Task: estimate the DFT (r2SCAN) result for GaInO$_{6}$Sc$_{2}$ [#8] (remark: doubtful).
Answer: directionally averaged hole effective mass (harmonic mean) 1.640 m_e

Task: estimate the PBE+D3(BJ) result for WSeTe [P63mc] (+2% uniaxial strain along [11-20], other dimensions held).
Answer: directionally averaged hole effective mass (harmonic mean) 0.902 m_e, energy relative to the unstrained structure 4.425 meV atom⁻¹ and σ (uniaxial, tension positive) 3.141 GPa